We ran r2SCAN meta-GGA on spinel V2LiO4 and found that its magnetic moment is 0.43 μ_B/atom.
We ran r2SCAN meta-GGA on Sn2La2SiO9 [C2/m, No. 12] and found that its magnetic moment is 0.00 μ_B/atom.
When Ni3Tl2S4 [Fmmm, No. 69] is calculated with r2SCAN meta-GGA, the magnetic moment is 0.00 μ_B/atom.
When Al2NiY [Cmcm, No. 63] is calculated with r2SCAN meta-GGA, the magnetic moment is 0.00 μ_B/atom.
When Bi3InTe6 [R-3m] is calculated with r2SCAN+rVV10, the magnetic moment is 0.00 μ_B/atom.
When Mo2O13P3 [P21/c, No. 14] is calculated with r2SCAN+U (remark: the magnetic order is undecided), the magnetic moment is 0.06 μ_B/atom.
When Fe7Ni5 [P4/mmm] is calculated with r2SCAN meta-GGA, the magnetic moment is 1.93 μ_B/atom.
When Hf15TcO32 [P1] is calculated with r2SCAN meta-GGA (remark: the magnetic order is undecided), the magnetic moment is 0.06 μ_B/atom.